DFT results

Q: What does r²SCAN+rVV10 give for the band of the bend of OH bonded to two Hf (the 4th highest in wavenumber of 4 such; one mode per cell) at the reacting site before the step O-H* + O-MoO2Cl* → (O)2MoO2* + HCl (earlier: MoO2Cl2 binds at O-H and loses Cl as HCl) on hydroxylated monoclinic HfO2(-111), with 2.3 terminal OH and 2.3 bridging OH per nm² (1.3 nm² cell) (remark: such values missed their lab check in r2SCAN+rVV10; other bonds also changed, which the equation doesn't show; less sure, as it couples to atoms that were held)?
A: The harmonic wavenumber is 593 cm-1 and the harmonic wavenumber after deuteration (H → D) is 444 cm-1.

Q: What does DFT (r2SCAN) give for Y-site Si complexed with O-site N in cubic yttrium(III) oxide (charge +4, C1 symmetry, local vibrational mode: the 5th highest of 6) (remark: its lab check passed, but had no case like this)?
A: The harmonic wavenumber is 706 cm-1, the harmonic wavenumber for ²⁸Si → ³⁰Si isotopic substitution at the Si atom of the defect is 704 cm-1, the localised-mode wavenumber in the harmonic approximation for ¹⁵N rather than ¹⁴N on the defect's N site is 695 cm-1 and the ω_harm (¹⁶O→¹⁸O, one O at 1.46 Å from defect N) is 694 cm-1.

Q: What does DFT (PBEsol) give for the band of the W-F stretch of F bonded to Ru and W (the higher in wavenumber of 2 such; one mode per cell) at the reacting site after the step WF6 → WF5* + F* on pristine Ru(0001) slab (1.0 nm² surface cell) (remark: such values missed their lab check in r2SCAN+rVV10; the product may have lower forms)?
A: The harmonic wavenumber is 424 cm-1.

Task: estimate the rev-vdW-DF2 result for the band of the bend of SiH bonded to three Si (10 modes per cell) at the reacting site before the step Si-H* + Ir(acac)3 → Si-Ir(acac)2* + Hacac on H–Si(100)(2×1) with one Si–H bond per dimer atom (1.2 nm² surface cell).
Answer: harmonic freq. (intensity-weighted avg.) 595 cm-1

Task: estimate the r²SCAN+rVV10 result for the band of the skeletal bend at C bonded to three C and Ru (the 3rd highest in wavenumber of 4 such; 2 modes per cell) at the reacting site after the step O-H* + Ru(EtCp)(dmpd) → O-Ru(dmpd)* + EtCpH (dmpd = 2,4-dimethylpentadienyl) on hydroxylated α-cristobalite SiO2(101) (single silanols, 4.9 OH/nm²) (1.6 nm² surface cell) (remark: such values missed their lab check in r2SCAN+rVV10; the product may have lower forms).
Answer: harmonic freq. (intensity-weighted avg.) 544 cm-1 and harmonic wavenumber after deuteration (H → D) 445 cm-1

Q: What does rev-vdW-DF2 give for the band of the Ga-F stretch of F bonded to Ga and W (mixed with the Zn-O stretch of OH bonded to two Zn; one mode per cell) at the reacting site before the step O-H* + O-WF5* → (O)2WF4* + HF (earlier: WF6 binds at O-H and loses F as HF) on amorphous InGaZnO4 with 6.9 OH/nm² (1.2 nm² surface cell) (remark: such values missed their lab check in r2SCAN+rVV10; one small patch, and a learned potential made the glass; less sure, as it couples to atoms that were held)?
A: The harmonic wavenumber is 449 cm-1.

Task: estimate the RPBE at r²SCAN's lattice result for Al-site Si complexed with O-site N in rhombohedral lanthanum aluminum oxide (R-3c, rhombohedral) (charge +4, C1 symmetry, local vibrational mode: the highest of 5 found about its light atoms) (remark: its lab check passed, but had no case like this).
Answer: harmonic wavenumber 1018 cm-1

Q: What does PBEsol at r²SCAN's lattice give for O on As's site next to interstitial H in zinc-blende GaAs (F-43m) (charge 0, C3v symmetry, local vibrational mode: the highest of 4, mainly a stretch of Ga-H) (remark: the cell may be too small)?
A: The harmonic vibrational frequency (64-site supercell, single k-point) is 1939 cm-1.

Task: estimate the r²SCAN+rVV10 result for the band of the bend of CH bonded to two C and Co (the 6th highest in wavenumber of 6 such; 5 modes per cell) at the reacting site after the step CoCp(CO)2 → Co(C5H5)(CO)* + CO* on pristine Mo(110) slab (1.1 nm² surface cell) (remark: such values missed their lab check in r2SCAN+rVV10; the product may have lower forms).
Answer: harmonic freq. (intensity-weighted avg.) 829 cm-1 and harmonic wavenumber after deuteration (H → D) 686 cm-1

Task: estimate the PBEsol at r²SCAN's lattice result for O-site N complexed with O-site N in α-quartz germanium oxide (P3121, trigonal) (charge +1, C1 symmetry, local vibrational mode: the highest of 5, mainly a stretch of N-N) (remark: its lab check passed, but had no case like this).
Answer: harmonic wavenumber 1159 cm-1

Task: estimate the DFT (PBEsol) result for the band of the twist of NH2 bonded to Hf and Si (mixed with the wag of NH2 bonded to Hf and Si; one mode per cell) at the reacting site after the step N-H* + HfCl4 → N-HfCl3* + HCl on β-Si3N4(10-10) with 4.5 NH2 and 4.5 NH per nm² (1.3 nm² cell) (remark: such values missed their lab check in r2SCAN+rVV10; the product may have lower forms).
Answer: harmonic wavenumber 1092 cm-1

Q: What does DFT (PBEsol) give for the band of the skeletal bend at N bonded to two C and Hf (mixed with the torsion of CH3 bonded to C; skeletal bend at Hf bonded to Ge and three N; the lower in wavenumber of 2 such; one mode per cell) at the reacting site after the step Ge-H* + Hf(NEtMe)4 → Ge-Hf(NEtMe)3* + HNEtMe on H–Ge(100)(2×1) with one Ge–H bond per dimer atom (1.3 nm² surface cell) (remark: the product may have lower forms)?
A: The harmonic wavenumber is 298 cm-1.

Task: estimate the DFT (r2SCAN) result for a H interstitial complexed with a P-on-In antisite defect in indium monophosphide (charge +1, C3v symmetry, local vibrational mode: the 6th highest of 9 found about its light atoms, mostly of atoms other than the defect's H and P, 2-fold degenerate, in a phonon gap) (remark: its lab check passed, but had no case like this; further local modes may be missing).
Answer: harmonic wavenumber 280 cm-1

Q: What does RPBE give for a H interstitial complexed with Mo-site Ta in 2H-molybdenum(IV) sulfide (P63/mmc, hexagonal) (2H polytype, at the measured lattice, charge 0, C2v symmetry, local vibrational mode: the 2nd highest of 4)?
A: The harmonic wavenumber is 1522 cm-1.

Q: What does r²SCAN+rVV10 give for the band of the Al-O stretch of OH bonded to two Al (mixed with the rock of CH3 bonded to Si; antisymmetric Si-C stretch of CH3 bonded to Si; one mode per cell) at the reacting site before the step O-SiMe3* + ZnEt2 → O-ZnEt* + SiMe3Et (earlier: SiMe3(NMe2) binds at O-H and loses NMe2 as HNMe2) on OH-terminated α-Al2O3(0001) with 15.3 bridging OH nm⁻² (1.4 nm² surface cell) (remark: such values missed their lab check in r2SCAN+rVV10)?
A: The harmonic wavenumber is 658 cm-1.

Task: estimate the RPBE at r²SCAN's lattice result for a native O interstitial complexed with La-site Hf in hexagonal lanthanum(III) oxide (charge -1, C3 but nearly C3v symmetry, local vibrational mode: the 3rd highest of 4, mostly of atoms other than the defect's O, 2-fold degenerate) (remark: its lab check passed, but had no case like this; the structure may be metastable in r2SCAN; may lie within the host's longitudinal optical band).
Answer: harmonic wavenumber 548 cm-1

Task: estimate the DFT (PBEsol) result for the band of the torsion of CH3 bonded to N (mixed with the skeletal bend at Ir bonded to 9 Ir and N; skeletal bend at N bonded to two C and two Ir; one mode per cell) at the reacting site after the step SiMe3* → SiMe2* + Me* (earlier: SiMe3(NMe2) dissociates at its bond to NMe2) on pristine Ir(111) slab (1.0 nm² surface cell) (remark: such values missed their lab check in r2SCAN+rVV10; the product may have lower forms).
Answer: harmonic wavenumber 335 cm-1

Q: What does DFT (r2SCAN) give for N on C's site next to P on Si's site in 4H-SiC (P63mc) (4H polytype, charge 0, Cs symmetry, local vibrational mode: the 2nd highest of 3, mostly of atoms other than the defect's P and N, in a phonon gap) (remark: its lab check passed, but had no case like this)?
A: The harmonic wavenumber is 695 cm-1 and the wavenumber ν̃ in the harmonic approximation (C-13 rather than C-12 at a site 1.80 Å away from the defect's P) is 689 cm-1.

Task: estimate the RPBE at r²SCAN's lattice result for Zn-site Cu complexed with Zn-site Al in zinc monoxide (charge +1, Cs symmetry, local vibrational mode: the 3rd highest of 7, mainly a stretch of O-Al) (remark: its lab check passed, but had no case like this).
Answer: harmonic wavenumber 690 cm-1

Task: estimate the RPBE at r²SCAN's lattice result for Sn-site Si in rutile tin(IV) oxide (charge 0, D2h symmetry, local vibrational mode: the 3rd highest of 3, in a phonon gap) (remark: its lab check passed, but had no case like this; may lie within the host's longitudinal optical band).
Answer: harmonic wavenumber 405 cm-1

Task: estimate the DFT (r2SCAN) result for Si on Ga's site next to interstitial N in wurtzite GaN (P63mc) (charge +1, Cs symmetry, local vibrational mode: the 6th highest of 11, mostly of atoms other than the defect's N and Si) (remark: may lie within the host's longitudinal optical band).
Answer: harmonic wavenumber 765 cm-1 and harmonic wavenumber for ²⁸Si → ³⁰Si isotopic substitution at the Si atom of the defect 763 cm-1

Task: estimate the r²SCAN+rVV10 result for a loss peak (mostly the O-H stretch of weakly hydrogen-bonded OH bonded to Al) in the infrared difference spectrum (after less before, reacting groups only, field normal to the surface, 20 cm-1 line width) of the step O-H* + SiMe3(NMe2) → O-SiMe3* + HNMe2 on OH/H-terminated AlN(10-10) (one OH on each surface Al, one H on each surface N) (0.9 nm² surface cell) (remark: the product may have lower forms).
Answer: harmonic wavenumber 3751 cm-1